Q: What does r²SCAN+rVV10 give for C9H18S2Te in P21?
A: The energy offset between the first and second valence bands is 0.00 eV.

Q: What does r2SCAN meta-GGA give for CaAgF3 in Cmmm?
A: The energy offset between the first and second valence bands is 0.62 eV.

Task: estimate the r²SCAN+rVV10 result for C7H6N2S in P21/m.
Answer: energy offset between the first and second valence bands 0.00 eV

Q: What does r2SCAN meta-GGA give for Ag2AlBSe4 in I-4?
A: The energy offset between the first and second valence bands is 0.29 eV.

Q: What does r2SCAN meta-GGA give for SrPtTeO6 in P312?
A: The energy offset between the first and second valence bands is 0.10 eV.

Task: estimate the r2SCAN meta-GGA result for antiperovskite Ca3PbO in Pm-3m.
Answer: energy offset between the first and second valence bands 0.00 eV

Q: What does r2SCAN meta-GGA give for RbTlCO3 in C2/m?
A: The energy offset between the first and second valence bands is 0.14 eV.

Task: estimate the r²SCAN+rVV10 result for C7H4N2O2Se in P21.
Answer: energy offset between the first and second valence bands 0.00 eV

Q: What does r²SCAN+rVV10 give for Rb2K3NaBr6 in C2/m?
A: The energy offset between the first and second valence bands is 0.00 eV.

Q: What does r²SCAN+rVV10 give for Na5I4Cl in I4/mmm?
A: The energy offset between the first and second valence bands is 0.00 eV.

Q: What does r²SCAN+rVV10 give for FrBrCl3 in P1?
A: The energy offset between the first and second valence bands is 0.04 eV.

Task: estimate the r²SCAN+rVV10 result for HfHTeBr in R3m.
Answer: energy offset between the first and second valence bands 0.12 eV